When Cl substituting for Ti at the coincidence interface of C54 TiSi2(001) with bcc Ta(110) (one solute per 1.18 nm² of interface, 6:15 commensurate surface cells, twist angle 10.7°, in-plane strains of 1.6% and 0.2% in Ta, axes chosen so that a < b < c) is calculated with RPBE (remark: the same calculation in r2SCAN missed its lab check; an idealized interface, with no sites tried inside the Ta; the conductor would break within itself first), the Rice-Wang change in the work of separation per solute atom (negative if embrittling) (solute on the Ta fracture surface) is -3.76 eV.
We ran scalar-relativistic r²SCAN on an isolated Sn⁰–Xe⁰ atom pair (spin treatment: unrestricted, state: lowest found) and found that its expectation value of S² (0.35 Å apart) is 2.01, its expectation value of S² (0.4 Å apart) is 2.01, its expectation value of S² (0.45 Å apart) is 2.01, its expectation value of S² (0.5 Å apart) is 2.01, its expectation value of S² (0.6 Å apart) is 2.29 and its expectation value of S² (0.7 Å apart) is 2.00.
When an isolated Na⁰–Cl⁰ atom pair (classical trajectories on the repulsive branch of the lowest potential curve found, at the stated c.m. energy) is calculated with scalar-relativistic r²SCAN (remark: not checked against measurements), the momentum-transfer cross section (at 100 eV) is 2.59 Å², the momentum-transfer cross section (at 300 eV) is 1.39 Å², the momentum-transfer cross section (at 1000 eV) is 0.647 Å² and the momentum-transfer cross section (at 3000 eV) is 0.257 Å².
When a carbon interstitial defect in dititanium nitride (Ti2N) in P42/mnm (additional low-lying site, C in 6-fold Ti coordination, offset by 1.78 Å from the nearest unrelaxed Ti position) is calculated with r2SCAN (remark: rough, from a coarse k-mesh), the relaxation volume is 3.5 Å³.
When gaseous MoCl6 (name: molybdenum hexachloride) is calculated with ωB97M-V without VV10//ωB97X-D3(BJ) (remark: not checked against measurements), the mean static electronic polarizability is 22.5 Å³.
When dissociative electron attachment to gas-phase InF2Br yielding Br⁻ and InF2 is calculated with B2GP-PLYP-D3(BJ)//ωB97X-D3(BJ) (remark: not checked against measurements), the thermochemical threshold energy at 0 K is -0.13 eV.
When a Si atom (bonded to 2 N and 2 C) of intact adsorbed SiMe2(NMe2)2 on bare Rh(111) (coverage 1.01 per nm²) is calculated with PBEsol ΔSCF on r²SCAN+rVV10 geometries (remark: its lab check passed, but had no case like this; the hole is probably overscreened in this small cell), the core-level Si 2p3/2 binding energy (from the Fermi level, calibrated to one measured line) is 101.70 eV.
When an isolated pair of neutral Sc and Se atoms (lowest electronic state found, classical scattering by the repulsive part of the potential, by centre-of-mass energy) is calculated with scalar-relativistic ωB97M-V (remark: not checked against measurements), the momentum-transfer cross section (at 100 eV) is 3.99 Å², the momentum-transfer cross section (at 300 eV) is 2.38 Å², the momentum-transfer cross section (at 1000 eV) is 1.17 Å² and the momentum-transfer cross section (at 3000 eV) is 0.578 Å².
We ran LAK on r²SCAN geometries on an O atom (bonded to 1 In, 1 Ga and 1 Zn; to 1 In, 1 Ga and 2 Zn without the defect; 3.55 Å from the defect) at interstitial H (charge +1; as a hydroxyl; nearest metals Ga at 2.4 Å, Ga at 2.4 Å, Zn at 2.4 Å, Ga at 2.7 Å and Zn at 2.8 Å) in amorphous In-Ga-Zn-O (In:Ga:Zn = 1:2:1) (remark: such values missed their lab check; a learned potential made the glass) and found that its quadrupole coupling C_Q of ¹⁷O is 3.98 MHz.
When CH3NC(CH3)NCH2 adsorbed on Co(0001) is calculated with detailed balance with unit sticking on RPBE//rev-vdW-DF2 (remark: the same calculation in rev-vdW-DF2 missed its lab check on binding energies), the log10 of the desorption rate constant in s⁻¹ (200 °C) is 9.9, the log10 of the desorption rate constant in s⁻¹ (300 °C) is 11.4 and the log10 of the desorption rate constant in s⁻¹ (400 °C) is 12.4.
When AlMe3 adsorbed on fluorinated bixbyite Y2O3(111), with 3.1 bridging F per nm² (coverage 0.52 per nm², intact) is calculated with ωB97M-V//r²SCAN+rVV10 (remark: not checked against measurements), the adsorption energy (against half a free Al2Me6 molecule) is -2.08 eV.
When a superlattice of alternating (001) layers of anatase TiO2 and SnO2 (period of 3 + 1 cation planes, relaxed to zero stress, P-4m2 symmetry, axes a ≤ b referred to the ideal anatase cell) is calculated with r²SCAN+rVV10 (remark: this method missed its lab check), the soft-mode frequency along a is 111 cm-1, the soft-mode frequency along b is 111 cm-1, the soft-mode frequency along c is 354 cm-1, the soft-mode share of the ionic permittivity along a is 0.28, the soft-mode share of the ionic permittivity along b is 0.28 and the soft-mode share of the ionic permittivity along c is 0.36.
When dissociative electron ionisation of isolated SiH2(C2H4) (products: SiH2, C2H4⁺, 2 e⁻) is calculated with B2GP-PLYP-D3(BJ)//ωB97X-D3(BJ) (remark: not checked against measurements), the thermochemical threshold energy at 0 K is 12.20 eV.
When P bound to the Cu vacancy in copper dialuminide (CuAl2) in I4/mcm (2 Cu and 8 Al around the phosphorus atom) is calculated with PBEsol on rescaled r²SCAN geometries (remark: not checked against measurements), the binding energy of interstitial P to the vacancy (positive if they attract, without zero-point energy) is 1.49 eV and the binding energy of interstitial P to the vacancy (positive if they attract, with zero-point energy from r2SCAN) is 1.51 eV.
When an O atom (neighbours Zn at 1.88 Å (which has 4 O), Zn at 1.95 Å (5 O), In at 2.10 Å (5 O); 2.62 Å from the defect) at interstitial H (charge -1; as H on metal; nearest metals In at 1.8 Å, In at 2.5 Å, In at 2.9 Å, Zn at 3.3 Å and Zn at 3.5 Å) in amorphous In-Ga-Zn-O (In:Ga:Zn = 4:1:1) is calculated with LAK ΔSCF on r²SCAN geometries (remark: not checked against measurements; a learned potential made the glass; usually not the lowest form at this charge; includes a lasting rearrangement of the glass; without the cell's charged background, about 0.2 eV higher per unit of positive charge), the core-level O 1s binding-energy shift (relative to its element's mean in the defect-free film) is -0.52 eV.
We ran PBEsol + Landauer transport on the Co-decorated (11-24)[1-100] symmetric tilt grain boundary in hcp Ru (taking the place of ruthenium atoms, 1.55 solute atoms per square nanometre) (remark: the same calculation in r2SCAN missed its lab check on pure metals' clean boundaries; what a magnetic solute adds depends strongly on the functional; the functionals differ on the solute's moment; may not be converged; its magnetic state is unsure) and found that its specific resistance of one spin channel alone (spin up) is 1.46 fΩ m² and its specific resistance of one spin channel alone (spin down) is 1.46 fΩ m².
We ran r²SCAN with half a core hole on an O atom (neighbours In at 2.15 Å (which has 5 O), In at 2.17 Å (6 O), In at 2.18 Å (6 O), In at 2.45 Å (6 O)) in amorphous In-Ga-Zn-O (In:Ga:Zn = 2:1:1) (pristine, quenched model 4, 1 eV broadening, energies calibrated against the measured ZnO peak) (remark: such values missed their lab check; a learned potential made the glass) and found that its onset of the O K-edge absorption (where the cross-section reaches 0.25 Mb) is 531.36 eV, its centroid of the O K-edge absorption (over 528 to 548 eV) is 538.51 eV, its peak energy of the O K-edge absorption (1st of 3 peaks) is 533.0 eV, its peak energy of the O K-edge absorption (2nd of 3 peaks) is 538.4 eV and its peak energy of the O K-edge absorption (3rd of 3 peaks) is 542.7 eV.
When an isolated pair of neutral Mg and K atoms (lowest electronic state found, the interaction energy over the bare nuclei's repulsion) is calculated with scalar-relativistic r²SCAN (remark: not checked against measurements), the screening function (0.9 Å apart) is 0.0277, the screening function (1 Å apart) is 0.0222, the screening function (1.1 Å apart) is 0.0173, the screening function (1.2 Å apart) is 0.0132, the screening function (1.3 Å apart) is 0.0100 and the screening function (1.4 Å apart) is 0.00765.
When an O atom (bonded to 1 In, 2 Ga and 2 Zn; 3.16 Å from the defect) at interstitial H (charge -1; as a hydroxyl; nearest metals Ga at 2.6 Å, Zn at 2.6 Å, Zn at 2.8 Å, In at 2.9 Å and In at 3.1 Å) in glassy InGaZnO4 is calculated with HSE06 on r²SCAN geometries (remark: such values missed their lab check; a learned potential made the glass; metals trap two of the electrons, and in HSE06 such forms are almost never as stable as charge +1), the quadrupole coupling C_Q of ¹⁷O is 2.23 MHz.
When the gas-phase dissociative electron attachment e⁻ + SiH2Me2 → SiH2Me + CH3⁻ is calculated with r²SCAN-D4//ωB97X-D3(BJ) (remark: not checked against measurements), the thermochemical threshold energy at 0 K is 3.65 eV.
When a substitutional magnesium impurity at the indium site in ordered In0.75Al0.25As in P-43m (alloy with an ordered atomic arrangement) is calculated with DD-RSH-CAM (remark: this method missed its lab check), the highest stable charge is 0.00 e and the lowest stable charge is -1 e.
We ran PBEsol on the P21/c monoclinic phase of Hf0.5Zr0.5O2 with La dopants at 6.25% of cation sites and charge-neutralizing O vacancies at 1.56% of sites (Hf15Zr15La2O63 SQS supercell, one configuration, matched to the polar phase's (001) plane at -3% biaxial strain, own lowest-energy orientation) (remark: not checked against measurements) and found that its mean static permittivity (at fixed strain) is 19.0, its static permittivity normal to the film (at fixed strain, with its long axis along the film's normal and its twofold axis in the film's plane) is 16.8, its mean optical permittivity is 5.18, its lowest principal static permittivity (at fixed strain) is 16.5, its middle principal static permittivity (at fixed strain) is 19.8 and its highest principal static permittivity (at fixed strain) is 20.8.
We ran RPBE//rev-vdW-DF2 on the elementary step *Al(CH3CH(CH2)CH3)3Br → *Al(CH3CH(CH2)CH3)3 + *Br over the Al-terminated Al3Ta (110) facet and found that its activation barrier from the adsorbed reactant is 0.33 eV.
We ran B2GP-PLYP-D3(BJ)//ωB97X-D3(BJ) on the gas-phase dissociative ionization e⁻ + Nb(vinyl)Cl4 → Nb(vinyl)Cl3⁺ (rearranged) + Cl + 2 e⁻ (remark: not checked against measurements) and found that its thermochemical threshold energy at 0 K is 10.39 eV.
When Se on C's site in 4H-SiC in P63mc (on the hexagonal site of C, net spin 0 μB at charge +2 and 1 μB at charge +1) is calculated with HISS (remark: from an extrapolated curve; such values missed their lab check), the relaxation energy (charge +1, from the geometry of charge +2) is 0.43 eV and the Huang Rhys factor (charge +1, from the geometry of charge +2) is 8.4.
We ran r²SCAN with semicore states on an O atom (bonded to 2 Ga and 2 Zn at 1.86 to 2.32 Å) in amorphous GaZnO_x (Ga/Zn = 1/1) (no defects, quench #2) (remark: such values missed their lab check; a learned potential made the glass; the sign means little, as η is near 1) and found that its quadrupole coupling C_Q of ¹⁷O is -3.36 MHz.
We ran PBEsol on the band of the Si-O stretch of OH bonded to Si (mixed with the bend of OH bonded to Si; motion of the slab's own bonds; the higher in wavenumber of 2 such; one mode per cell) at the reacting site after the step O-H* + SiH3(NiPr2) → O-SiH3* + HNiPr2 on amorphous SiO2 with 4.1 OH/nm² (cell area 1.5 nm²) (remark: not checked against measurements; one small patch, and a learned potential made the glass; the product may have lower forms; rough, from few k-points) and found that its infrared intensity (per cell, summed over both in-plane directions) is 49 km/mol.
When HF + Si(OH)2(OSiH3)2 → SiH3(OH) + SiF(OH)2(OSiH3) (in water) (in pure water, 1 M undissociated molecules, continuum solvation only) is calculated with r²SCAN-D4/SMD//B3LYP-D4 (remark: checked against only a few measurements; the continuum hydrates HF too weakly), the Gibbs energy of reaction at 25 °C is -29.7 kJ/mol.
We ran CCSD(T)//ωB97X-D3(BJ) on cleavage of the VBr2–O bond in gas-phase VOBr2 (remark: not checked against measurements; some of this molecule's thresholds have a large triples correction) and found that its bond dissociation energy at 0 K is 6.08 eV.
When Ge (Fd-3m) doped with 1.85 at.% substitutional Ga (8.1×10²⁰ cm⁻³) (periodic arrangement of neutral dopant atoms, undoped bulk r2SCAN cell dimensions, without spin-orbit coupling, E_CBM evaluated at L) is calculated with LAK on r²SCAN geometries (remark: not checked against measurements), the shift of the valence band edge on doping (aligned at the host's cores) is 0.116 eV, the spectral weight kept by the valence band edge is 97 %, the share of the valence band edge on Ga is 3.3 %, the shift of the conduction band edge on doping (aligned at the host's cores) is 0.067 eV, the spectral weight kept by the conduction band edge is 98 % and the share of the conduction band edge on Ga is 0.9 %.
When the aqueous oxidation of the Si-P bond of SiH2(OH)-PH2 (a cluster model of phosphorus-doped silicon) by H2O2 (stepwise oxidative pathway, 1 M etchant, 3 added explicit waters) is calculated with LC-ωPBE-D3(BJ)/SMD//B3LYP-D4 (remark: this method missed its lab check), the Gibbs energy of the reactant complex relative to the separated reactants (25 °C) is 24.4 kJ/mol, the Gibbs energy of the first intermediate relative to the separated reactants (adduct, 25 °C) is 79.8 kJ/mol, the Gibbs energy of the second transition state relative to the separated reactants (H transfer, 25 °C) is 89.4 kJ/mol, the Gibbs energy of the second intermediate relative to the separated reactants (adduct, 25 °C) is 46.0 kJ/mol, the Gibbs energy of the third transition state relative to the separated reactants (P-O forms, Si-P breaks, O-O breaks and 2 H transfers, 25 °C) is 125.2 kJ/mol and the Gibbs energy of the product complex relative to the separated reactants (25 °C) is -401.4 kJ/mol.
We ran a collision-limit estimate on ωB97M(2)//PBE0-D3(BJ) with Lindemann falloff on the gas-phase reaction AlI3 → AlI2 + I (remark: not checked against measurements) and found that its log10 of an upper bound on the rate constant in s⁻¹ (300 °C, in 100 Pa of N2) is -16.1.